{"compound": "PtTe (platinum telluride)", "space_group": "P42/mmc", "method": "r2SCAN+rVV10", "total DOS at the Fermi energy calculated with SOC [per eV per atom]": 0.09}
{"compound": "Cu2ZrSb2O4Se2", "space_group": "I4/mmm", "method": "r²SCAN", "total DOS at the Fermi energy calculated with SOC [per eV per atom]": 0.016}
{"compound": "Ca3Ni6Sb5 (calcium nickel antimonide)", "space_group": "Pmmn", "method": "r²SCAN", "total DOS at the Fermi energy calculated with SOC [per eV per atom]": 0.59}
{"compound": "PdSbO4", "space_group": "I41md", "method": "r²SCAN", "total DOS at the Fermi energy calculated with SOC [per eV per atom]": 0.12}
{"compound": "Ba2Sn3Ge", "space_group": "Pmm2", "method": "r²SCAN", "total DOS at the Fermi energy calculated with SOC [per eV per atom]": 0.44}
{"compound": "ThSiH", "space_group": "Cmcm", "method": "r²SCAN", "total DOS at the Fermi energy calculated with SOC [per eV per atom]": 0.41}
{"compound": "Ti-Nb-Au compound Ti6Nb3Au", "space_group": "P21/m", "method": "r²SCAN", "total DOS at the Fermi energy calculated with SOC [per eV per atom]": 1.07}
{"compound": "Ca-Au-Sn compound Ca4Au3Sn", "space_group": "Pmm2", "method": "r²SCAN", "total DOS at the Fermi energy calculated with SOC [per eV per atom]": 0.49}
{"compound": "Y-Rh-Pt-In compound Y3RhPt2In3", "space_group": "P-62m", "method": "r²SCAN", "total DOS at the Fermi energy calculated with SOC [per eV per atom]": 0.74}
{"compound": "Sr2Pt4Si3", "space_group": "I-4m2", "method": "r²SCAN", "total DOS at the Fermi energy calculated with SOC [per eV per atom]": 0.58}
{"compound": "IrV2Te6 (iridium vanadium telluride)", "space_group": "C2/m", "method": "r²SCAN", "total DOS at the Fermi energy calculated with SOC [per eV per atom]": 0.22}
{"compound": "Sr2Pd5Sb3 (strontium palladium antimonide)", "space_group": "Ibam", "method": "r²SCAN", "total DOS at the Fermi energy calculated with SOC [per eV per atom]": 0.58}
{"compound": "Pd9Sn2Sb (palladium tin antimonide)", "space_group": "P4/mmm", "method": "r²SCAN", "total DOS at the Fermi energy calculated with SOC [per eV per atom]": 0.30}
{"compound": "Ti-V-Au compound Ti3V3Au2", "space_group": "Pmm2", "method": "r²SCAN", "total DOS at the Fermi energy calculated with SOC [per eV per atom]": 0.73}
{"compound": "ZrCuAu2", "space_group": "Pmmn", "method": "r²SCAN", "total DOS at the Fermi energy calculated with SOC [per eV per atom]": 0.41}
{"compound": "Au-In-Ga compound Au3InGa7", "space_group": "R-3c", "method": "r²SCAN", "total DOS at the Fermi energy calculated with SOC [per eV per atom]": 0.35}
{"compound": "Sr-Sc-Bi compound SrScBi3", "space_group": "Pbcm", "method": "r2SCAN+rVV10", "total DOS at the Fermi energy calculated with SOC [per eV per atom]": 0.47}
{"compound": "CoIr2", "space_group": "C2/m", "method": "r²SCAN", "total DOS at the Fermi energy calculated with SOC [per eV per atom]": 0.87, "E_coh (SOC) [eV atom⁻¹]": 5.78}
{"compound": "Mg-Zr-Au compound MgZr2Au2", "space_group": "P4/mbm", "method": "r²SCAN", "total DOS at the Fermi energy calculated with SOC [per eV per atom]": 0.65}
{"compound": "ZrTiCSb", "space_group": "P-6m2", "method": "r²SCAN", "total DOS at the Fermi energy calculated with SOC [per eV per atom]": 0.57}
{"compound": "La4PtSn8", "space_group": "Pmm2", "method": "r²SCAN", "total DOS at the Fermi energy calculated with SOC [per eV per atom]": 0.36}
{"compound": "Ni-Ir compound Ni5Ir", "space_group": "P-62m", "method": "r²SCAN", "total DOS at the Fermi energy calculated with SOC [per eV per atom]": 1.21, "E_coh (SOC) [eV atom⁻¹]": 4.85}
{"compound": "Sc-Ga-Sn compound Sc2Ga3Sn3", "space_group": "Pmmm", "method": "r²SCAN", "total DOS at the Fermi energy calculated with SOC [per eV per atom]": 0.42}
{"compound": "Ta4Mo3Pt", "space_group": "Pmmm", "method": "r²SCAN", "total DOS at the Fermi energy calculated with SOC [per eV per atom]": 0.49}
{"compound": "La6Ge2BiSe3", "space_group": "C2/m", "method": "r2SCAN+rVV10", "total DOS at the Fermi energy calculated with SOC [per eV per atom]": 0.23}
{"compound": "La-Pd-Sn compound LaPdSn2", "space_group": "P21/m", "method": "r²SCAN", "total DOS at the Fermi energy calculated with SOC [per eV per atom]": 0.40}
{"compound": "Pd6AuAs (palladium gold arsenide)", "space_group": "C2/m", "method": "r²SCAN", "total DOS at the Fermi energy calculated with SOC [per eV per atom]": 0.53}
{"compound": "Zr-Nb-Au compound Zr6NbAu", "space_group": "I4/mmm", "method": "r²SCAN", "total DOS at the Fermi energy calculated with SOC [per eV per atom]": 1.10}
{"compound": "LaPtGe (lanthanum platinum germanide)", "space_group": "I41md", "method": "r²SCAN", "total DOS at the Fermi energy calculated with SOC [per eV per atom]": 0.55}
{"compound": "La2MnSb4 (lanthanum manganese antimonide)", "space_group": "P-4m2", "method": "r2SCAN+rVV10", "total DOS at the Fermi energy calculated with SOC [per eV per atom]": 0.33}
{"compound": "Fe2Am2O3Se2", "space_group": "I4/mmm", "method": "r²SCAN", "total DOS at the Fermi energy calculated with SOC [per eV per atom]": 0.82}
{"compound": "Pu3Br3F5", "space_group": "P-62m", "method": "r2SCAN+rVV10", "total DOS at the Fermi energy calculated with SOC [per eV per atom]": 0.84}